Q: What does r2SCAN+D3(BJ) give for monoclinic TiSe2Br2 in No. 12?
A: The lowest optical phonon frequency at Γ (imaginary shown as negative) is 59.45 cm^-1.